- monoclinic MnLaK8 in C2/m, #12: DFT-r2SCAN crystallographic density D_x 1.29 g cm⁻³, decomposition energy (negative if stable) 54 meV per atom, cohesive energy of the solid 1.35 eV atom⁻¹, electronic DOS g(E_F) 0.64 per eV per atom